First-principles data

crystal & space group & system & functional & calculated band gap E_g [eV] \\
\hline
Ga2NAs & R3m & +1.6% biaxial strain in the (0001) plane & PBEsol+SOC & 0.0 \\